Computed values

compound, symmetry, method, result
Zr2TaRu3, #65, r2SCAN, ε2 at 3 eV excluding the intraband (Drude) term 22; ε2 at 5 eV excluding the intraband (Drude) term 15
ZrNb2Mo2, #63, r2SCAN, ε2 at 3 eV excluding the intraband (Drude) term 18; ε2 at 5 eV excluding the intraband (Drude) term 17
Ni3S4, #227, r2SCAN, ε2 at 3 eV excluding the intraband (Drude) term 10; ε2 at 5 eV excluding the intraband (Drude) term 4.3
CaMoRuP2, #119, r2SCAN, ε2 at 3 eV excluding the intraband (Drude) term 12; ε2 at 5 eV excluding the intraband (Drude) term 8.5
TiPd14Ag, #123, r2SCAN, ε2 at 0.5 eV excluding the intraband (Drude) term 98; ε2 at 0.75 eV excluding the intraband (Drude) term 79; ε2 at 1 eV excluding the intraband (Drude) term 59; ε2 at 1.25 eV excluding the intraband (Drude) term 47; ε2 at 1.5 eV excluding the intraband (Drude) term 36; ε2 at 2 eV excluding the intraband (Drude) term 24
BaMg2IrZn, #123, r2SCAN, ε2 at 3 eV excluding the intraband (Drude) term 11; ε2 at 5 eV excluding the intraband (Drude) term 4.8
CaY2, #139, r2SCAN, ε2 at 3 eV excluding the intraband (Drude) term 5.1; ε2 at 5 eV excluding the intraband (Drude) term 3.0
PdCu6Zn, #187, r2SCAN, ε2 at 0.5 eV excluding the intraband (Drude) term 156; ε2 at 0.75 eV excluding the intraband (Drude) term 41; ε2 at 1 eV excluding the intraband (Drude) term 18; ε2 at 1.25 eV excluding the intraband (Drude) term 13; ε2 at 1.5 eV excluding the intraband (Drude) term 14; ε2 at 2 eV excluding the intraband (Drude) term 14
antiperovskite MgCo3C, Pm-3m, r2SCAN, ε2 at 0.5 eV excluding the intraband (Drude) term 22; ε2 at 0.75 eV excluding the intraband (Drude) term 36; ε2 at 1 eV excluding the intraband (Drude) term 41; ε2 at 1.25 eV excluding the intraband (Drude) term 41; ε2 at 1.5 eV excluding the intraband (Drude) term 29; ε2 at 2 eV excluding the intraband (Drude) term 20
Pd2PtAg5, #71, r2SCAN, ε2 at 3 eV excluding the intraband (Drude) term 9.7; ε2 at 5 eV excluding the intraband (Drude) term 4.2
V12RuGe3, #47, r2SCAN, ε2 at 0.5 eV excluding the intraband (Drude) term 125; ε2 at 0.75 eV excluding the intraband (Drude) term 72; ε2 at 1 eV excluding the intraband (Drude) term 57; ε2 at 1.25 eV excluding the intraband (Drude) term 53; ε2 at 1.5 eV excluding the intraband (Drude) term 46; ε2 at 2 eV excluding the intraband (Drude) term 29
PtAuZn2, P4/mmm, r2SCAN, ε2 at 3 eV excluding the intraband (Drude) term 11; ε2 at 5 eV excluding the intraband (Drude) term 6.4
VRh2Pd, P4/mmm, r2SCAN, ε2 at 3 eV excluding the intraband (Drude) term 22; ε2 at 5 eV excluding the intraband (Drude) term 5.6
HfMnAl5, #123, r2SCAN, ε2 at 3 eV excluding the intraband (Drude) term 15; ε2 at 5 eV excluding the intraband (Drude) term 12
Y2AuGe, #38, r2SCAN, ε2 at 3 eV excluding the intraband (Drude) term 8.3; ε2 at 5 eV excluding the intraband (Drude) term 10
ZrPd15Sn4, #123, r2SCAN, ε2 at 0.5 eV excluding the intraband (Drude) term 42; ε2 at 0.75 eV excluding the intraband (Drude) term 50; ε2 at 1 eV excluding the intraband (Drude) term 40; ε2 at 1.25 eV excluding the intraband (Drude) term 42; ε2 at 1.5 eV excluding the intraband (Drude) term 47; ε2 at 2 eV excluding the intraband (Drude) term 33